Computed values

1. Cd2InSn in P21/m: MACE-MPA-0 (machine-learned potential) VRH shear modulus G 5.27 GPa, E_VRH 15.07 GPa, maximum zone-centre vibrational frequency of the computational cell 112.6 cm-1, ν_VRH 0.430, polycrystalline longitudinal sound velocity 2.428 km/s, S-wave velocity of the polycrystalline material 0.848 km/s
2. ordered Mg0.2Zn0.8O in Immm, +2% (001) biaxial strain: r2SCAN meta-GGA average volume per atom 10 Å^3/atom